Simulation summary

crystal; system; method; result
W substituting for one Si atom at a depth of 4.9 Å in Ni/Si-terminated NiSi(111); lattice parameters b < a < c; rev-vdW-DF2; "perpendicular height of tungsten measured from the outermost atoms of the clean surface -4.53 Å; W displacement from the ideal lattice site 0.46 Å; shortest W–Ni distance 2.44 Å; shortest W–Si distance 2.63 Å; AIM atomic charge q_W 0.70 e; Δr_max (host atoms) 0.58 Å"
substitutional W at the Ta site 0.8 Å below the Si-terminated TaSi2(10-12) surface; -; rev-vdW-DF2; "perpendicular height of tungsten measured from the outermost atoms of the clean surface -0.90 Å; W displacement from the ideal lattice site 0.12 Å; shortest W–Si distance 2.49 Å; AIM atomic charge q_W 0.12 e; Δr_max (host atoms) 0.10 Å"
W substituting for one Si atom at a depth of 4.5 Å in Si-terminated CoSi2(111); -; rev-vdW-DF2; "perpendicular height of tungsten measured from the outermost atoms of the clean surface -4.49 Å; W displacement from the ideal lattice site 0.05 Å; shortest W–Co distance 2.33 Å; shortest W–Si distance 2.69 Å; AIM atomic charge q_W 0.73 e; Δr_max (host atoms) 0.15 Å"
W in place of one Ir atom 2.2 Å below the stepped Ir(211) surface; -; rev-vdW-DF2; "perpendicular height of tungsten measured from the outermost atoms of the clean surface -2.17 Å; W displacement from the ideal lattice site 0.08 Å; shortest W–Ir distance 2.58 Å; AIM atomic charge q_W 1.25 e; Δr_max (host atoms) 0.04 Å"